formula & symmetry & system & theory & remark & electronic density of states at the Fermi energy, N(E$_F$) [states/(eV atom)] \\
\hline
CoSi & No. 198 & freestanding 0.51-nm-thick (111)-oriented thin film, 8 atomic layers thick, inequivalent surfaces, Co termination on top, cleaved 0.71 Å above the next Si plane & PBEsol on rescaled r²SCAN geometries & a lower magnetic state may have been missed; functionals differ widely on its moments & 0.954 \\